a-SiO₂, one Ne atom, passing through a ring of 9 Si and 9 O at one periodic cell's bottleneck, centred 2.22 Å from the nearest atom of the undisturbed structure, closest contact 2.41 Å between Ne of the gas and O of the glass; r2SCAN+rVV10 (remark: not checked against measurements; a learned potential made the glass); permeation energy barrier ΔE_perm (top of the easiest pathway through the glass, with the free gas as zero): 0.29 eV; migration energy E_m (deepest site to the peak of the lowest-barrier path across the glass): 0.44 eV; ZPE-corrected minus uncorrected permeation barrier: 0.03 eV